Simulation summary

When FeMn$_2$V$_8$ (space group C2/m, monoclinic) is calculated with DFT-r2SCAN, the crystal density is 6.94 g cm⁻³, the E$_{compound}$ − E$_{competing}$ phases is 21 meV per atom, the E$_{coh}$ per atom is 4.50 eV/atom and the density of states at the Fermi level is 0.53 per eV per atom. When MgO$_4$Zn$_3$ (space group Pm-3m, cubic) is calculated with DFT-r2SCAN, the crystal density is 6.14 g cm⁻³, the E$_{compound}$ − E$_{competing}$ phases is 74 meV per atom and the E$_{coh}$ per atom is 4.08 eV/atom.